Computed values

GaCuRhTi (F4̄3m) by PBEsol (remark: without LO-TO splitting) -> highest zone-center phonon frequency 242 cm⁻¹
ScTaO4 (C2/c), on the lattice of YTaO4 by PBEsol (remark: without LO-TO splitting) -> highest zone-center phonon frequency 739 cm⁻¹
Cu3Zn2Sb (P-3m1) by PBEsol (remark: without LO-TO splitting) -> highest zone-center phonon frequency 198 cm⁻¹
rutile vanadium dioxide by PBEsol (remark: without LO-TO splitting) -> highest zone-center phonon frequency 696 cm⁻¹ [lab value: VO2 (low-temperature phase, P21/c): highest zone-centre phonon = 710 cm⁻¹ (infrared-active, E perpendicular to a_m, infrared spectroscopy)]